r2SCAN+rVV10 predicts that the (010) surface of orthorhombic RhPS (space group Pca2_1) has a surface energy of 1.16 J/m².

r2SCAN+rVV10 gives the (112) surface of monoclinic Ti3Sc2Sb2S12 (space group C2/m) a surface energy of 0.50 J/m².

DFT (r2SCAN) gives the (210) surface of cubic Pd3Rh4Fe9 (space group Pm-3m) a surface energy of 2.07 J/m².

DFT (r2SCAN) gives the (0001) surface of rhombohedral VNbLaBaO6 (space group R-3) (remark: may be polar) a surface energy of 1.35 J/m².